First-principles data

[InF6]³⁻ anion in water, octahedral, S = 0
functional: ωB97M-V/SMD//B3LYP-D4 with no outer waters
intrinsic atomic orbital charge on In: 1.61 e
mean intrinsic atomic orbital charge per F ligand: -0.77 e

[In(C2H3N3)(H2O)5]³⁺ in aqueous solution, octahedral, singlet, ligand bound by 1 ring N, protonated at ring N; ligand, in any protonation state: 1,2,4-triazole
functional: ωB97M-V/SMD//B3LYP-D4 with no outer waters
intrinsic atomic orbital charge on In: 1.71 e
intrinsic atomic orbital charge on the 1,2,4-triazole ligand: 0.35 e
mean intrinsic atomic orbital charge per water ligand: 0.19 e
intrinsic atomic orbital charge on the most positive H: 0.449 e

aqueous [InF2(H2O)4]⁺ ion, octahedral, S = 0
functional: ωB97M-V/SMD//B3LYP-D4 with no outer waters
remark: a structure keeps a stray imaginary mode
intrinsic atomic orbital charge on In: 1.73 e
mean intrinsic atomic orbital charge per F ligand: -0.71 e
mean intrinsic atomic orbital charge per water ligand: 0.17 e
intrinsic atomic orbital charge on the most positive H: 0.442 e